- Pb3SnRu2O9 in P4/mmm: DFT (PBEsol) mass per unit volume 9.511 g/cm^3, average nearest-neighbour interatomic distance 2.133 Å, length of lattice vector a 3.983 Å, cell length c 11.96 Å, ⟨d⟩ from the Ru site to its 6 NNs 1.978 Å
- K in Im-3m: DFT (PBE) mass per unit volume 0.904 g/cm^3 [measured: density 870 kg/m³ (bcc, 293 K)]
- orthorhombic PNbSe<sub>4</sub> in Cmmm: DFT (PBE) mass per unit volume 5.163 g/cm^3, average nearest-neighbour interatomic distance 2.553 Å, length of lattice vector a 8.704 Å, b-axis length 8.908 Å, cell length c 3.648 Å, ⟨d⟩ from the P site to its 6 NNs 2.566 Å
- monoclinic PtIr<sub>3</sub>Ge<sub>4</sub> in Pm: DFT (PBEsol) mass per unit volume 14.17 g/cm^3, average nearest-neighbour interatomic distance 2.473 Å, length of lattice vector a 5.556 Å, b-axis length 3.577 Å, cell length c 6.265 Å, cell angle beta (conventional cell) 90.24 degrees